HSE06 run on orthorhombic Sr₃CaCuAgSb₂ (space group Pmm2), 1 + 1 superlattice finished: average nearest-neighbor distance around Ag (CN = 14) = 3.619 Å